Computed values

[rev-vdW-DF2] SiN(C(CH3)(NCH3))(CH3) adsorbed on Ru(0001): minimum bond length from adsorbed-species nitrogen to surface ruthenium = 2.15 Å, minimum bond length from adsorbed-species carbon to surface ruthenium = 2.16 Å, minimum bond length from adsorbed-species silicon to surface ruthenium = 2.32 Å, maximum C–N bond distance in the adsorbate = 1.48 Å, carbon–carbon bond length in the adsorbate = 1.51 Å, N–Si bond distance in the adsorbate = 1.85 Å